r2SCAN run on Sb substituting for Cu at the Σ5 (310)[001] symmetric tilt grain boundary in fcc Cu, one Sb atom per 0.20 nm² of boundary, pulled along its normal at 0 K with the lateral lattice held, 40-site bicrystal 3.6 Å across at its narrowest with boundaries 12 Å apart, strain counted from the clean bicrystal's length (remark: not fully relaxed) finished: radius of the largest empty sphere between nuclei at 18% strain = 2.5 Å, largest lateral slip between neighbouring atoms (at 18% strain) = 0.4 Å
binary-encounter-Bethe (BEB) theory on Hartree-Fock orbitals with an ωB97M-V threshold run on gaseous SiF3(NHMe), name: trifluoro(methylamino)silane (remark: not checked against measurements) finished: total electron-impact ionization cross section at 100 eV = 9.40 Å², total electron-impact ionization cross section at 200 eV = 8.26 Å², total electron-impact ionization cross section at 500 eV = 5.27 Å², total electron-impact ionization cross section at 1000 eV = 3.31 Å²
B2GP-PLYP-D3(BJ)//ωB97X-D3(BJ) run on gaseous AlMeBr, name: bromo(methyl)aluminium (remark: not checked against measurements) finished: vertical IE = 7.71 eV, electron affinity at the fixed neutral geometry = 1.13 eV, adiabatic electron affinity (AEA) = 1.56 eV, E(neutral) − E(anion) at the anion's equilibrium geometry = 1.93 eV
HSE06 run on β-silicon nitride (P63/m, No. 176), silicon-on-nitrogen antisite (SiN), on the N site with 3 Si neighbours at a mean 1.74 Å, net spin 1 μB at charge 0 and 0 μB at charge -1, in a metastable form at charge 0 (remark: one charge is never the lowest (negative U); such values missed their lab check) finished: reorganisation energy λ for q = 0, starting at the q = -1 equilibrium geometry = 1.02 eV, Huang–Rhys factor on the q = 0 potential energy surface, starting from the q = -1 structure = 36, energy of the effective phonon mode at charge 0, 1D configuration coordinate for the 0/-1 transition = 24 meV, reorganisation energy λ for q = -1, starting at the q = 0 equilibrium geometry = 1.17 eV, Huang–Rhys factor on the q = -1 potential energy surface, starting from the q = 0 structure = 37, energy of the effective phonon mode at charge -1, 1D configuration coordinate for the 0/-1 transition = 28 meV
r²SCAN+rVV10 on rev-vdW-DF2 geometries run on clean monoclinic WO3(001), ordered monolayer of the sulfonic acid C4H10O3S (R-SO3H → RSO3* + H*, R = butyl, H* on a surface anion), 3.69 molecules per nm², 2 per cell (remark: this kind of calculation missed its lab check; such changes were mostly too negative; protons moved, so the layer isn't quite the equation's product) finished: work function change upon coating (vacuum level shift, no band bending) = -0.97 eV
RPBE-D3//r²SCAN+rVV10 run on BCl3 adsorbed on α-quartz SiO2(0001) with 9.7 geminal silanols per nm², coverage 0.70 per nm², intact (remark: the same calculation in r2SCAN+rVV10 missed its lab check) finished: electronic adsorption energy ΔE_ads, exothermic negative = -0.42 eV
r²SCAN+rVV10 run on porous organosilicate glass (SiCOH) with two methyl groups to three Si (modelled as Si27C18O45H54), one Cl2 molecule (remark: not checked against measurements; the glass is a bond-switching model; for the intact gas, which may also react with the glass) finished: solution energy E_sol at the lowest-energy site (gas-phase reference, negative = bound, median over 5 simulation cells) = -0.46 eV, ΔE_sol with ZPE (most stable site, relative to the free gas, < 0 if bound, median of 5 cells) = -0.44 eV
optB88-vdW//r²SCAN+rVV10 run on amorphous HfO2 with 6.7 OH/nm², reaction O-H* + HfCp(NMe2)3 → O-Hf(C5H5)(NMe2)2* + HNMe2 (HfCp(NMe2)3 = (cyclopentadienyl)tris(dimethylamido)hafnium) at a full inhibitor layer of methanesulfonic acid (bound by MeSO3H + OH* → CH3SO3* + H2O; 4.2 per nm²), less one molecule per cell,, 1.19 nm² cell (remark: not checked against measurements; a spectator ligand has slipped on or left its metal; an unconfirmed saddle; one patch of a glass that a learned potential made; the reference layer relaxed to a lower form) finished: saddle-point energy relative to the isolated reactants = 0.34 eV, activation barrier from the adsorbed state = 1.47 eV, ETS(inhibited) − ETS(uninhibited), each at its best site = 2.08 eV
RPBE on r²SCAN geometries run on initially bare Si(100), with buckled dimers (p(2×2)), after adding 13.5 F per nm², one impact of a neutral 25 eV Ar atom, incident along the normal, on a line that passes 1.99 Å from F 0.9 Å above the top and 1.23 Å from F 0.2 Å below the top, slab at 0 K (remark: not checked against measurements; one trajectory, not a mean) finished: permanent energy change of the relaxed substrate and any sputtered or scattered species at rest, referenced to the unbombarded substrate and free projectile = 4.16 eV
rev-vdW-DF2//r²SCAN+rVV10 run on Ag(100) slab, initially bare, with Cl surface coverage of 6.0 atoms per square nanometre, removal of one surface atom as Ag(g), 1.33 nm² cell (remark: not checked against measurements; an upper bound) finished: removal energy at the easiest site found, with any ligands taken from the surface = 3.12 eV
rev-vdW-DF2 run on reaction Rh(C2H4)2(Cp)* → Rh(cyclo[CCHCHCHCH])(C2H4)2* + H* on Rh(211) precovered with 15.7 H per nm², 1.78 nm² cell (remark: this method missed its lab check on clean surfaces' barriers; the clean surface was searched harder than the layer; it binds differently on the clean surface; the clean surface's value is doubtful) finished: ETS(covered) − ETS(clean), both relative to the gas phase = 2.15 eV
HSE06-D3(BJ)//r²SCAN+rVV10 run on sixfold-coordinated site on GaF3(01-12), reaction Ga* + 3 F* + 3 Al(CH3)3(g) → Ga vacancy + Ga(CH3)3(g) + 3 AlF(CH3)2(g) at a top Ga atom (originally bonded to 6 F), 2.01 nm² cell (remark: r2SCAN+rVV10 missed its lab check on which materials etch) finished: overall reaction energy per atom removed = 0.68 eV
PBEsol ΔSCF on r²SCAN+rVV10 geometries run on clean (010) face of orthorhombic NiSi (Pnma, shortest axis b), surface Si atom (bonded to 4 Ni and Si, and to Si of the adsorbate; 0.1 Å above the adsorbate-free surface's top heavy atom) beside reacted SiH2Cl2 (split into ClH2Si (on Ni and Si) and Cl (on Si)), coverage 0.89 per nm² (remark: its lab check passed, but had no case like this; the thin slab distorts; the surface is metastable, as it has a lower form; other products may be lower) finished: Fermi-referenced Si 2p3/2 XPS binding energy calibrated to a single measured peak = 99.37 eV, Si 2p3/2 BE shift from the substrate signal = -0.39 eV
HSE06-D3(BJ)//r²SCAN+rVV10 run on a-Al2O3 (F coverage: 7.2 nm⁻²), reaction HfCl4 → HfCl3* + Cl*, 1.11 nm² cell (remark: r2SCAN+rVV10 missed its lab check on barriers; an unconfirmed saddle; one patch of a glass that a learned potential made; the slab has a lower form) finished: saddle-point energy relative to the isolated reactants = -1.44 eV
r²SCAN on r²SCAN+rVV10 geometries run on yttrium replacing zirconium paired with a vacancy of oxygen at the 180-degree domain wall on (010) in polar orthorhombic (Pca21) ZrO2, with the tetragonal pattern kept and the polar layers in register, charge +1, defect at (0, 0, 0) and (-0.25, -0.25, 0.25) of the non-polar parent's cell, 3-fold O site, one defect per 54 Å² of wall, wall moving with oxygen staying in its cation tetrahedron (remark: not checked against measurements; the wall slides freely from some places; only estimated from the clean wall's barrier; uncorrected for its images' field, which can attract the wall) finished: overall activation energy for the domain wall to cross the defect, easier direction = 1.047 eV, highest overall energy barrier for domain-wall motion past the defect in the harder direction = 1.089 eV
r²SCAN+rVV10 on rescaled r²SCAN geometries run on molybdenum monocarbide (P-6m2, No. 187), H at a vacancy trap on the C sublattice, H next to 6 Mo and 8 C (remark: not checked against measurements) finished: interstitial H–vacancy binding energy without zero-point correction (positive = attractive) = 0.60 eV, trapping energy of interstitial hydrogen at the vacancy (positive if trapping is favourable, including r2SCAN zero-point energy) = 0.74 eV
rev-vdW-DF2 on r²SCAN+rVV10 geometries run on BSG oxide with a 4:15 B-to-Si atomic ratio (simulation cell Si30B8O72), reaction B-O + NH3 → B-NH2 + H-O of one molecule with one B-O bond, at one 1.36 Å bond picked as typical, with the attacked B bonded to 3 O, and the leaving O to 1 B and 1 Si at an angle of 143° to the bond (remark: not checked against measurements; the glass is a bond-switching model) finished: insertion energy of the intact molecule from the gas phase to a site beside the bond in the empty glass = -0.85 eV
scalar-relativistic CCSD(T) run on pair of neutral Mg and Pb atoms in vacuum, lowest electronic state found, relative to the separate atoms (remark: not checked against measurements; lacks spin-orbit coupling, which matters here) finished: V(r = 1.6 Å) = 12.48 eV, V(r = 1.8 Å) = 5.855 eV, V(r = 2 Å) = 2.411 eV, V(r = 2.2 Å) = 0.630 eV, V(r = 2.4 Å) = -0.234 eV, V(r = 2.6 Å) = -0.593 eV
ωB97M-V//r²SCAN+rVV10 run on hydroxylated tetragonal SrTiO3(001), SrO-ended, with 3.3 OH that bridge two Sr and 3.3 lattice OH per nm², etch step *Sr + *OH + HF(g) + H2O(g) → *Sr-F + H2O(g) + H2O(g) (HF turning OH into H2O, with H2O as the proton's relay, with its F going to Sr), 1.21 nm² cell (remark: not checked against measurements; a higher saddle may lie on the way; the saddle covers only a later part of the step; the saddle may be that of another motion; the surface is metastable, as it has a lower form) finished: energy barrier from the start of the reaction path = 0.05 eV, ΔETS (relative to the separated reactants) = -2.33 eV, maximum energy climb along the path through desorption, from any state to a later one = 1.61 eV
r²SCAN+rVV10 run on clean AlN(0001)-(2×2) surface with Al adatoms, reaction C3H8(g) → CH(CH3)2* + H* (dissociative adsorption; CH(CH3)2 goes to the Al rest atom and H to the Al adatom) at an adatom and the nearest rest atom (bare Al and bare Al), 1.00 nm² cell (remark: this method missed its lab check on barriers) finished: activation energy from the adsorbed state = 1.04 eV, energy of the transition state above the separated reactants = 0.74 eV, activation energy of the reverse reaction = 1.25 eV, energetic span δE, max(Ej − Ei) with state j after state i = 1.04 eV
PBEsol run on B3-type Al0.67Sc0.33N:Ge with cation-site occupancies of 12.5% Ge and 4.17% compensating vacancies, stress-free, one quasi-random Al24Sc16Ge6N48 cell (remark: not checked against measurements) finished: a-axis length = 4.553 Å
r2SCAN run on tetragonal (P42/nmc) HfO2 with uncompensated vacancies on 3.12% of the O sites, clamped to the polar phase's (001) plane at 0% biaxial strain, in its own lowest orientation, Hf32O62 cell (remark: the same calculation in r2SCAN+rVV10 missed its lab check; the tetragonal cell is distorted, and is tetragonal only on average; functionals disagree widely) finished: average clamped static dielectric constant = 22.5, clamped static out-of-plane κ for a fourfold axis lying in the film plane = 24.7, ε_min^S (static, smallest principal value) = 18.8, intermediate principal low-frequency dielectric constant at constant strain, ionic plus electronic = 22.9, maximum principal static dielectric constant, strain-clamped = 25.7
PBE0-D3(BJ)//ωB97X-D3(BJ) run on gas-phase dissociative electron attachment e⁻ + SiCl(OMe)2 → SiCl(OMe) + OCH3⁻ (remark: not checked against measurements) finished: thermochemical threshold at 0 K = 1.44 eV
PBE0-D3(BJ)//ωB97X-D3(BJ) run on homogeneous gas-phase silylation step YCl3 + SiH4 → Y(SiH3)Cl2 + HCl (remark: not checked against measurements; the saddle lies below the separated products) finished: activation enthalpy at 298 K relative to the separated reactants on the singlet surface = 141.8 kJ/mol
HSE06 on r²SCAN geometries run on amorphous In-Ga-Zn oxide (In:Ga:Zn = 1:3:2), O atom (bonded to 1 In, 1 Ga and 1 Zn; 3.69 Å from the defect) at interstitial H (charge -1; as a hydroxyl; nearest metals Zn at 2.2 Å, Ga at 2.5 Å, Ga at 2.7 Å, In at 2.8 Å and Ga at 3.0 Å) (remark: such values missed their lab check; a learned potential made the glass; it may ionize in a larger cell; metals trap two of the electrons, and in HSE06 such forms are almost never as stable as charge +1; includes a lasting rearrangement of the glass) finished: ¹⁷O C_Q = 2.67 MHz
PBEsol + Landauer transport run on O_i in the asymmetric Σ23 (40.5°) (5 -14 3)/(-5 -13 6) GB, bcc Mo, site ranked 73 of 86 from the most stable by a learned potential, 0.66 solute atoms per nm² (remark: the same calculation in r2SCAN missed its lab check on pure metals' clean boundaries; it moved off that site as it relaxed) finished: solute-induced increase in specific grain boundary resistance = 0.073 fΩ m², specific resistance (resistance × area) = 0.965 fΩ m², average electron reflection coefficient, incident from the (5 -14 3) grain = 55.0 %, average electron reflection coefficient, incident from the (-5 -13 6) grain = 54.5 %, Landauer conductance per unit area = 0.5679 ×10¹⁵ S/m²
LAK on r²SCAN geometries run on In-Ga-Zn oxide (amorphous, 1:1:2 metal atomic ratio), Zn atom (neighbours O at 1.93, 1.94 and 2.23 Å; nearest metal Zn at 2.61 Å; 1.74 Å from the defect) with the most spin in its sphere at an O vacancy (charge +1; the missing O was bonded to 1 In, 1 Ga and 2 Zn; nearest metals Zn at 1.7 Å, Zn at 2.0 Å, In at 2.3 Å, Ga at 2.9 Å and Ga at 3.7 Å) (remark: not checked against measurements; a learned potential made the glass; the isotropic part lacks core polarization; this form is never the stable one in HSE06) finished: ⁶⁷Zn isotropic hf coupling = 362 MHz, ⁶⁷Zn hyperfine principal value (smallest in magnitude) = 349 MHz, intermediate-magnitude principal value of the ⁶⁷Zn hyperfine tensor = 353 MHz, largest-magnitude principal value of the ⁶⁷Zn hyperfine tensor = 385 MHz
ωB97X-D3(BJ) run on gaseous MnBr⁺, sextet, cation of: manganese monobromide finished: energy of zero-point vibrations = 0.023 eV, harmonic frequency = 371 cm^-1
HSE06 run on O dangling bond (backed by one Si) with added OH near the interface of SiO2 on Si(001), 4.0 Å into the amorphous SiO2 from interface 1 (remark: one site in one model) finished: net magnetic moment (spin only) in charge state 0 = 0.00 Bohr magnetons
HSE06 on r²SCAN geometries run on amorphous Ga-Zn-O with Ga:Zn = 1:1, Ga atom (bonded to 4 O; 2.49 Å from the defect) at interstitial H (charge -1; as a hydroxyl; nearest metals Ga at 2.5 Å, Ga at 2.5 Å, Zn at 2.5 Å, Zn at 2.6 Å and Zn at 2.8 Å) (remark: such values missed their lab check; a learned potential made the glass; metals trap two of the electrons, and in HSE06 such forms are almost never as stable as charge +1) finished: ⁷¹Ga quadrupole coupling C_Q (eQV_zz/h) = 19.1 MHz
scalar-relativistic MP2 run on pair of neutral Si and Sr atoms in vacuum, lowest electronic state found, relative to the separate atoms (remark: not checked against measurements) finished: V(r = 0.25 Å) = 6157.8 eV, V(r = 0.3 Å) = 4008.1 eV, V(r = 0.35 Å) = 2749.2 eV, V(r = 0.4 Å) = 1975.6 eV, V(r = 0.45 Å) = 1465.5 eV, V(r = 0.5 Å) = 1092.1 eV
optB88-vdW//rev-vdW-DF2 run on reaction Mo(CH3C(CH2)(CH3)N)((CH3)3CN)(N(CH3)2)2* → Mo((CH3)3CN)(N(CH3)2)2* + CH3C(CH2)(CH3)N* on Si-terminated tetragonal MoSi2(112) (remark: this method puts whole depositions too far uphill; the surface itself rearranges) finished: energy change of the surface reaction, each species adsorbed on its own = -1.65 eV